Computed values

Crystal  Symmetry  Case  Theory  Ionization potential (IP) [eV]
Sr4SbTe2Cl  I4/mmm  (100) facet, 13.0 Å film  r²SCAN  3.84